TiO2(001) (anatase, hydroxylated, terminal OH at 4.7 nm⁻²), surface O atom (bonded to 2 Ti, and to Hf of the adsorbate; 1.1 Å below the adsorbate-free surface's top heavy atom) beside intact adsorbed HfCl4, surface concentration Γ = 0.78 nm⁻² by r2SCAN+rVV10 (remark: the real surface's full reconstruction is left out) -> shortest O–Ti bond 1.89 angstrom, length of the longest oxygen–titanium bond 2.12 angstrom, O–Hf(ads) bond length 2.10 angstrom